Formula, Symmetry, System, Method, Remark, Result
cubic intermetallic CoNiZn₂, Fm-3m, -, rVV10+SOC, -, calculated energy band gap 0.00 eV
α-ZrI2, P21/m, "sheet, 1 layer", r2SCAN+D3(BJ), -, harmonic mean of the directional hole effective masses 1.089 m_e
La12InSn3, P4/mmm, "Al substituting for Sn (site 1 of 2), 1 in 6", r2SCAN, -, DOS near E_F (about ±0.4 eV) 1.149 states/eV per atom
tetragonal UNi₂P₂ (uranium nickel phosphide), I4/mmm, "(100) facet, 5.6 Å thick film", PBEsol, doubtful, net spin moment 0.25 μB/atom